crystal & space group & case & method & calculated band gap [eV] \\
\hline
In1 N4 Sc2 Y1 & Pmmm, no. 47 & +1.5% (010) biaxial strain & sX-LDA & 1.5 \\